Calculated properties

AgCuIn2S4 in No. 121
functional: r2SCAN
remark: without LO-TO splitting
highest Γ-point phonon frequency: 325 1/cm

hexagonal Pd2Ge in No. 189, (0001) biaxial strain, ε = -3%
functional: PBEsol
remark: without LO-TO splitting
highest Γ-point phonon frequency: 262 1/cm